DFT results

wurtzite GaN [P63mc], interstitial F next to interstitial F, charge -2; r²SCAN (remark: such values missed their lab check); initial-state N 1s binding-energy shift from the perfect crystal (mean over 2 atoms 4.5 Å from the defect's centre) -1.32 eV